First-principles data

Formula & Case & Method & Remark & Energy of the molecule beside the bond before it reacts (relative to the free gas and the empty glass) [eV] \\
\hline
organosilicate glass (SiCOH) in porous form (methyl:Si = 2:3, cell formula Si$_{27}$C$_{18}$O$_{45}$H$_{54}$) & reaction Si-CH3 + HCl → Si-Cl + CH4 of one molecule with one Si-CH3 bond, at one 1.84 Å bond picked for a low transition state, with the attacked Si bonded to O at 1.61, O at 1.63, O at 1.63 and C at 1.84 Å, and the leaving C to 3 H and 1 Si at angles of 111°, 111° and 112° to the bond & r²SCAN on r²SCAN+rVV10 geometries & not checked against measurements; the glass is a bond-switching model & -0.26 \\